Cu3TaTe3S [R3m]; r²SCAN+rVV10; modulus of rigidity (G): 26 GPa; E: 65 GPa
orthorhombic Bi2O5Te [Cmc2_1, orthorhombic]; hybrid DFT (HSE06); total magnetic moment per atom: 0.0 μB/atom